{"compound": "monoclinic ZnInLaTeSe2", "space_group": "#6", "method": "r²SCAN+rVV10", "mean atomic volume [A^3/atom]": 31}
{"compound": "XeF2", "space_group": "I4/mmm", "system": "-1.5% uniaxial strain along [001]", "method": "HSE06+D3", "mean atomic volume [A^3/atom]": 23}
{"compound": "full-Heusler GaCo2Zr", "method": "MACE-MPA-0 (machine-learned potential)", "mean atomic volume [A^3/atom]": 14}
{"compound": "orthorhombic Ni3CoZr2Ge3", "space_group": "#38", "system": "biaxial ε∥ = +2%, (001) plane", "method": "DFT (r2SCAN)", "mean atomic volume [A^3/atom]": 15}